Within rev-vdW-DF2, BrF3 on an otherwise clean Cu(111) surface (coverage 1.14 per nm², reacted: split into Br (on Cu) and 3 × F (on Cu), 3 Br-F bonds opened) is found to have a shortest bond from adsorbate Br to surface Cu of 2.48 Å.